Q: What does PBEsol on r²SCAN+rVV10 geometries give for a rutile TiO2 supercell (8 formula units) containing 1 interstitial H plus 1 Al substituting for Ti (lowest arrangement found, stress-free, space group P1, the ideal rutile cell's axes a ≤ b) (remark: not checked against measurements)?
A: The mean Born effective charge of Al along a is 3.59 e, the mean Born effective charge of Al along b is 3.53 e, the mean Born effective charge of Al along c is 3.88 e, the mean Born effective charge of Ti along a is 5.72 e, the mean Born effective charge of Ti along b is 5.89 e and the mean Born effective charge of Ti along c is 6.93 e.

Task: estimate the PBEsol on r²SCAN+rVV10 geometries result for rutile-structured TiO2 with 2 aluminum substituted for titanium and 1 missing oxygen atom per 16 formula units (lowest arrangement found, (100) film at -1% biaxial strain, space group Cm, the ideal rutile cell's axes) (remark: not checked against measurements; the rutile cell can't hold a distortion that may lower it).
Answer: mean Born effective charge of Al along a 3.94 e, mean Born effective charge of Al along b 3.87 e, mean Born effective charge of Al along c 3.46 e, mean Born effective charge of Ti along a 5.55 e, mean Born effective charge of Ti along b 5.39 e and mean Born effective charge of Ti along c 7.12 e

Q: What does PBEsol on r²SCAN+rVV10 geometries give for rutile-structured TiO2 with 2 aluminum substituted for titanium and 1 missing oxygen atom per 8 formula units (lowest arrangement found, (100) film at -1% biaxial strain, space group P1, the ideal rutile cell's axes) (remark: not checked against measurements)?
A: The mean Born effective charge of Al along a is 3.47 e, the mean Born effective charge of Al along b is 3.40 e, the mean Born effective charge of Al along c is 3.50 e, the mean Born effective charge of Ti along a is 5.27 e, the mean Born effective charge of Ti along b is 5.13 e and the mean Born effective charge of Ti along c is 6.40 e.